PBEsol ΔSCF on r²SCAN+rVV10 geometries run on Ru(0001), with a quarter layer of O in hcp hollows (2×2), C atom (bonded to 3 H and N; one of 2 alike) of intact adsorbed HNMe2, coverage 0.99 per nm² (remark: not checked against measurements) finished: core-level C 1s binding-energy shift (relative to C bonded to 3 H and N in gaseous HNMe2, after adding the adsorbate-free surface's work function) = -0.75 eV
r²SCAN ΔSCF on r²SCAN+rVV10 geometries run on dehydrated amorphous SiO2 with strained, exposed Si sites and 1.4 free OH/nm², C atom (in C4H8O; bonded to 3 H and C) of reacted butanal (inserted into a surface Si-O bond), surface coverage 0.69 nm⁻² (remark: not checked against measurements; one small patch, and a learned potential made the glass; the surface is metastable, as it has a lower form; other products may be lower) finished: core-level C 1s binding-energy shift (relative to C bonded to 3 H and C in gaseous butanal) = -0.53 eV, initial-state part of the C 1s shift (relative to C bonded to 3 H and C in gaseous butanal) = 0.18 eV, final-state (screening) part of the C 1s shift (relative to C bonded to 3 H and C in gaseous butanal) = -0.71 eV
HSE06 ΔSCF on r²SCAN+rVV10 geometries run on amorphous HfO2 bearing 6.7 OH groups per square nanometer, C atom (bonded to 3 H and N; one of 4 alike) of intact adsorbed SiMe2(NMe2)2, surface coverage 0.84 nm⁻² (remark: not checked against measurements; one small patch, and a learned potential made the glass) finished: C 1s XPS chemical shift vs. C bonded to 3 H and one N in gas-phase BDMADMS = -1.05 eV
r²SCAN ΔSCF on r²SCAN+rVV10 geometries run on clean α-Al2O3(0001) surface, C atom (in C9H24HfN3; bonded to 3 H and C; 3.2 Å above the adsorbate-free surface's top heavy atom; one of 2 alike) of the adsorbed product of the step Hf(NEtMe)4 → Hf(NEtMe)3* + NEtMe*, surface coverage 0.73 nm⁻² (remark: not checked against measurements; the product may have lower forms) finished: C 1s BE shift referenced to C attached to 3 H and one C in TEMAHf vapor = -0.38 eV, initial-state part of the C 1s shift (relative to C bonded to 3 H and C in gaseous Hf(NEtMe)4) = 0.44 eV, final-state (screening) part of the C 1s shift (relative to C bonded to 3 H and C in gaseous Hf(NEtMe)4) = -0.82 eV
PBEsol ΔSCF on r²SCAN+rVV10 geometries run on bare Mo(110) surface, C atom (in C4H10Ga; bonded to 2 H, C and Ga) of reacted GaEt3 (split into C4H10Ga (on Mo) and C2H5 (on Mo)), surface coverage 0.89 nm⁻² (remark: not checked against measurements; other products may be lower) finished: core-level C 1s binding-energy shift (relative to C bonded to 2 H, C and Ga in gaseous GaEt3, after adding the adsorbate-free surface's work function) = -1.03 eV
HSE06 ΔSCF on r²SCAN+rVV10 geometries run on H-terminated Si(100)-(2×1) (one H per dimer atom), C atom (in C2H5; bonded to 3 H and C) of reacted C2H4 (turned into C2H5 (with H from the slab, on Si)), surface coverage 0.85 nm⁻² (remark: not checked against measurements; other products may be lower) finished: chemical shift ΔEb of the carbon 1s binding energy relative to carbon bonded to 2 hydrogen atoms and to carbon in C2H4 vapour = -1.51 eV